First-principles data

- titanium molybdenum nitride (TiMoN2) (P6_3/mmc): PET-OMat-S (machine-learned potential) stiffness matrix element C44 201.6 GPa, Poisson's ratio from the Hill-averaged bulk and shear moduli 0.244, polycrystalline P-wave velocity 8.870 km/s, speed of sound (shear waves, polycrystal) 5.158 km/s, Debye temperature from elastic wave velocities 792.8 K
- AgLi3H4Se4 (P2): HSE06 hybrid DFT V/N 19.0 Å³/atom